First-principles data

r2SCAN meta-GGA gives Hf24Ge24N (Pm) (no spin) a volume of 18.0 Å³/atom.